Simulation summary

Calculations on Cs5AuO2Se [P4/mmm] with HLE16 yield a one-third of the trace of the high-frequency dielectric tensor of 2.866 and an orientationally averaged refractive index in the long-wavelength limit of 1.693.
Calculations on Ga5AlP4Sb2 [Pmm2] (+0.75% biaxial strain in the (001) plane) with PBEsol yield a calculated min. direct gap of 0.345 eV.